DFT results

compound, symmetry, case, method, remark, result
Pd3Co2, No. 166, "(10-11) slab, slab thickness = 9.2 Å", N12, doubtful: it includes the strain energy of another functional's geometry, surface energy σ 1.81 J/m²
NbTaAsP, No. 1, -, optB88-vdW, -, density of states N(E) averaged over approximately E_F ± 0.4 eV 0.242 states/eV per atom